Computed values

Compound	Symmetry	System	lab value	Functional	Result
Cs2FeF5	P4/mmm	-	-	r²SCAN+U	mass per unit volume 3.95 g cm⁻³
cadmium hexafluorozirconate (CdZrF₆)	Fm3̄m, #225	-	-	r²SCAN+U	mass per unit volume 3.48 g cm⁻³; decomposition energy (negative if stable) 29 meV atom⁻¹
LaIr4B4	P42/n	no spin	-	PBE	mass per unit volume 13.25 g cm⁻³; cohesive energy per atom 7.08 eV/atom; electronic density of states at the Fermi level N(EF) 0.27 per eV per atom
V₄Zn₂O	P4/mmm, #123	-	-	r²SCAN	mass per unit volume 6.29 g cm⁻³; decomposition energy (negative if stable) 97 meV atom⁻¹; cohesive energy per atom 4.11 eV/atom; electronic density of states at the Fermi level N(EF) 0.37 per eV per atom
Ti2C	Fd-3m	-	-	PBE	mass per unit volume 4.45 g cm⁻³; decomposition energy (negative if stable) -19 meV atom⁻¹; cohesive energy per atom 6.81 eV/atom; electronic density of states at the Fermi level N(EF) 0.38 per eV per atom
Ho₃Pd₈Sb₄	Pm3̄m, #221	-	-	r²SCAN	mass per unit volume 10.47 g cm⁻³; electronic density of states at the Fermi level N(EF) 0.263 per eV per atom
FeTiO3	C2/c	-	FeTiO3 (ilmenite, R-3): density 4.79 g/cm³ (298 K, X-ray density)	r²SCAN+U	mass per unit volume 4.62 g cm⁻³
Tl₃PdBr₅	Immm, #71	-	-	r²SCAN+rVV10	mass per unit volume 6.38 g cm⁻³; cohesive energy per atom 2.82 eV/atom
PrNi₄Ge	Cmmm, #65	-	-	PBE	mass per unit volume 8.37 g cm⁻³; decomposition energy (negative if stable) -22 meV atom⁻¹; electronic density of states at the Fermi level N(EF) 0.76 per eV per atom
OsC₃O₃I₃	P1̄, #2	-	-	r²SCAN+D3	mass per unit volume 4.46 g cm⁻³; decomposition energy (negative if stable) 61 meV atom⁻¹
Na2W2Re2O13	I4/mmm	-	-	r²SCAN	mass per unit volume 7.05 g cm⁻³; decomposition energy (negative if stable) 77 meV atom⁻¹; cohesive energy per atom 5.72 eV/atom; electronic density of states at the Fermi level N(EF) 0.17 per eV per atom
LuCuTe2	P3m1	-	-	r²SCAN+rVV10	mass per unit volume 7.63 g cm⁻³; decomposition energy (negative if stable) 37 meV atom⁻¹; cohesive energy per atom 4.39 eV/atom